Simulation summary

## orthorhombic Co2PdPtGe2 in Amm2
r2SCAN meta-GGA results
largest atomic moment: 1.67 μB
magnetisation: 0.00 T
size of the spin polarisation at Fermi level: 0.00 %
lead of parallel spins over the best other order: -48 meV per magnetic atom

## tetragonal BaCu2S2
r²SCAN+rVV10 results
density: 5.81 g/cm³
energy above competing phases: 8 meV/atom
cohesive energy: 4.46 eV/atom

## Ti2TcO6 in Imm2
r2SCAN meta-GGA results
calculated band gap: 1.05 eV

## orthorhombic MnGeBO5 in Pnnm
r²SCAN+U results
largest atomic moment: 3.20 μB
magnetisation: 0.00 T
lead of parallel spins over the best other order: -31 meV per magnetic atom

## orthorhombic GeSi3 in Pmma
r2SCAN meta-GGA results
density: 3.14 g/cm³
energy above competing phases: 6 meV/atom
cohesive energy: 4.46 eV/atom

## SrTiO2 in I4/mmm
r²SCAN+U results
net moment: 0.00 μB per atom

## tetragonal S in I41/acd
HSE06 hybrid DFT results
calculated band gap: 2.05 eV
experiment: S (Fddd): band gap 2.5 eV

## monoclinic BiSnF5 in C2/m
r²SCAN+rVV10 results
density: 6.20 g/cm³
energy above competing phases: 85 meV/atom
cohesive energy: 3.98 eV/atom